Computed values

Within kinetic Monte Carlo on the mean of r2SCAN and BEEF-vdW, O/Ru(0001) (30 L O2 at 450 K) is found to have an oxygen coverage of 0.67 ML.